First-principles data

* zinc-blende GaAs (F-43m), As on Ga's site next to interstitial H, charge 0, spin 1/2, about C3v symmetry: r²SCAN on HSE06 geometries (remark: this charge is never the stable one) net spin on all the As atoms 0.87 electrons, net spin on all the Ga atoms 0.13 electrons, net spin on all the H atoms 0.00 electrons